With DFT (PBEsol), we obtain for the band of the bend of OH bonded to Si (mixed with the motion of the slab's own bonds; Si-O stretch of OH bonded to Si; the 2nd highest in wavenumber of 3 such; one mode per cell) at the reacting site after the step O-H* + SiMe3Cl → O-SiMe3* + HCl on amorphous SiO2 with 4.1 OH/nm² (computational cell 1.5 nm² in area) (remark: not checked against measurements; one small patch, and a learned potential made the glass; the product may have lower forms; rough, from few k-points) an in-plane infrared intensity Ix + Iy per cell of 5.3 km/mol.

Calculations on the band of the Ge-Si stretch of SiH3 bonded to Ge (2 modes per cell) at the reacting site after the step Si2H6(g) → SiH3* + SiH3* (at neighbouring atoms of two dimers in one row (bare Ge and bare Ge)) on Si (001) (2×1 phase, H-capped elsewhere) (computational cell 2.4 nm² in area) with DFT (PBEsol) (remark: not checked against measurements; the product may have lower forms; rough, from few k-points) yield an in-plane infrared intensity Ix + Iy per cell of 1.1 km/mol.

With DFT (PBEsol), we obtain for the band of the bend of OH bonded to two Al (the highest in wavenumber of 3 such; 6 modes per cell) at the reacting site before the step O-H* + HfCl4 → O-HfCl3* + HCl on hydroxylated α-Al2O3(0001), with 15.3 bridging OH per nm² (1.4 nm² cell) (remark: not checked against measurements; rough, from few k-points) an in-plane infrared intensity Ix + Iy per cell of 990 km/mol.

With rev-vdW-DF2, we obtain for the band of the antisymmetric N-H stretch of hydrogen-bonded NH2 bonded to Si (one mode per cell) at the reacting site after the step N-H* + HfCp(NMe2)3 → N-Hf(C5H5)(NMe2)2* + HNMe2 on β-Si3N4(0001) with 6.0 NH2 and 6.0 NH per nm² (1.5 nm² cell) (remark: not checked against measurements; the product may have lower forms) a surface-normal component of the infrared intensity per cell of 21 km/mol.

Calculations on the band of the Hf-O stretch of OH bonded to Hf (mixed with the motion of the slab's own bonds; one mode per cell) at the reacting site before the step O-H* + ZnEt2 → O-ZnEt* + C2H6 on hydroxylated monoclinic HfO2(-111), with 2.3 terminal OH and 2.3 bridging OH per nm² (1.3 nm² cell) with rev-vdW-DF2 (remark: not checked against measurements; less sure, as it couples to atoms that were held) yield a surface-normal component of the infrared intensity per cell of 21 km/mol.